aqueous species Y(C3H2O4)(H2O)5⁺, capped trigonal prismatic, singlet, ligand bound by 2 carboxyl O; ligand, in any protonation state: malonate by ωB97M-V/SMD//B3LYP-D4 with no outer waters -> Wiberg bond order from Y to the ligand's carboxyl O 0.46, lowest Wiberg bond order from Y to water 0.30, highest Wiberg bond order from Y to water 0.33